Simulation summary

formula	space group	case	method	remark	magnetic moment per atom [μB per atom]	lab value
MnAl2O4 spinel	Fd-3m	biaxially strained by -1.6% in the (001) plane	DFT-r2SCAN	-	0.00	-
Fe	I4/mmm	+2.4% biaxial strain in the (001) plane	WC	-	0.00	Fe (bct, I4/mmm): saturation moment per atom 2.2 μB (40 K, 0.8 nm film on MgO(001), Au capped, polarised neutron reflection)
Fe3 Ni5	Pmm2	biaxially strained by -1% in the (001) plane	DFT-PBE	-	1.36	-
TiNbO4	P-421m	-	DFT-PBEsol	-	0.00	-
Co1 Cu1 Fe5 Pt1	P4/mmm	-	DFT-PBE	-	1.86	-
Hf1 S2 Se2 V1	-	sheet	DFT-PBEsol	-	0.17	-
Cu2 Mg1 O4 Ti1	P-6m2	-	DFT-PBE	doubtful	0.05	-
cubic AlV2O4	-	starting from the Fd-3m phase	DFT (LDA)	-	0.00	-
Re1 S8 Ti2 W1	P-6m2	biaxially strained by +1.6% in the (0001) plane	PBE+D3(BJ)	doubtful: the cells may be in different spin or electronic states, so their differences needn't come from the stated change	0.02	-
SrNi2Cr2O8	P1	-	PBE+U	-	0.46	-
Au2 Co1 Cu1	C2/m	pressurized to 3 GPa	DFT-r2SCAN	-	0.50	-
In1 Ni2 O6 Sb1	R3	+2% biaxial (0001) strain at constant perpendicular cell length	PW91+U	-	0.00	-
MnPdPtCo	P4mm	-	DFT-PBE	-	1.42	-
Fe1 Nb1 O6 Pb2	Pmm2	spins antiparallel between neighbouring (001) planes	PBEsol+U	-	0.00	-
F7 Li2 Ni1 V1	Imma	-	DFT-r2SCAN	-	0.00	-
Co3 Li1 O12 Ru4	Im-3	-	DFT-r2SCAN	-	0.44	-